DFT results

According to r2SCAN on r2SCAN+rVV10 geometries, a slab model of the tetragonal Hf0.5Zr0.5O2 (110) surface (P42/nmc, free-standing, 6 cation layers) (indexed on a 3.6 × 3.6 × 5.2 Å cell, Hf and Zr in alternate planes, with 1 H2O taken up on each face per 26 Å² cell) (remark: not checked against measurements; it may have no barrier to the lower form; only metastable) has an energy relative to the bulk monoclinic (P21/c) phase and free H2O at 0 K of 319.8 meV per cation. At the PBEsol on r2SCAN+rVV10 geometries level, a slab model of the tetragonal ZrO2 (101) surface (P42/nmc, free-standing, 8 cation layers) (indexed on a 3.6 × 3.6 × 5.2 Å cell, with 4 H2O taken up on each face per 45 Å² cell) (remark: not checked against measurements) shows an energy relative to the bulk monoclinic (P21/c) phase and free H2O at 0 K of 19.3 meV per cation and an energy of the crystal that it was cut from relative to the bulk monoclinic (P21/c) phase of 78.7 meV per cation. At the r2SCAN on r2SCAN+rVV10 geometries level, a free-standing (110) film of 8 cation layers cut from polar orthorhombic (Pca21) HfO2 (polar axis c, with 5 H2O taken up on each face per 36 Å² cell) (remark: not checked against measurements) shows an energy relative to the bulk monoclinic (P21/c) phase and free H2O at 0 K of -195.0 meV per cation and an energy of the crystal that it was cut from relative to the bulk monoclinic (P21/c) phase of 61.7 meV per cation.